crystal, case, functional, remark, result
amorphous InGaZnO4, "O atom (bonded to 3 In and 1 Ga; 3.18 Å from the defect) at interstitial H (charge -1; as a hydroxyl; nearest metals Zn at 2.5 Å, Zn at 2.6 Å, In at 2.6 Å, In at 2.8 Å and Ga at 2.9 Å)", LAK on r2SCAN geometries, "such values missed their lab check; a learned potential made the glass; metals trap two of the electrons, and in HSE06 such forms are almost never as stable as charge +1; includes a lasting rearrangement of the glass; the sign means little, as η is near 1", oxygen-17 quadrupolar coupling C_Q 2.10 MHz
"Si(OEt)4 adsorbed on bare Si0.5Ge0.5(100), with buckled dimers (p(2×2))", "coverage 0.82 per nm², intact", r2SCAN+rVV10, one random arrangement of the alloy, "adsorbate charge state from Bader charge analysis (net charge, electron gain negative) -0.14 e; ΔE_vac on adsorption -1.09 eV"
Ge (Fd-3m) with As on 0.463% of the Ge sites (2.0×10²⁰ cm⁻³), "periodic array of neutral dopants, at the undoped r2SCAN lattice, no spin-orbit coupling, conduction band edge taken at L", TASK on r2SCAN geometries, not checked against measurements, penetration of the Fermi level into the rigid conduction band of the undoped host filled with as many electrons 0.199 eV; D(EF) for rigid bands of the pure host at matched electron density 1.6e+21 per eV per cm³
"hydroxylated α-cristobalite SiO2(101) (single silanols, 4.9 OH/nm²)", "band of the bend of CH bonded to two C and Ru (mixed with the C-C stretch of CH bonded to two C and Ru; wag of CH2 bonded to two C; the 2nd highest in wavenumber of 5 such; one mode per cell) at the reacting site after the step O-H* + Ru(EtCp)(dmpd) → O-Ru(EtCp)* + Hdmpd (dmpd = 2,4-dimethylpentadienyl), in-plane cell area of 1.6 nm²", r2SCAN+rVV10, not checked against measurements; the product may have lower forms, IR intensity per cell from the dynamic dipole normal to the surface 2.9 km/mol